We ran r2SCAN on Cu in an interstitial position in monoclinic Y2(CN2)3 (C2/m, #12) and found that its change in cell volume induced by one extra copper atom is 5.9 Å³ and its net cell magnetic moment change ΔM for one added Cu atom is 0.00 μB.

We ran r2SCAN+rVV10 on Cu in an interstitial position in monoclinic Hg2CdSe3 (Cc, #9) and found that its change in cell volume induced by one extra copper atom is 23.9 Å³ and its net cell magnetic moment change ΔM for one added Cu atom is 0.00 μB.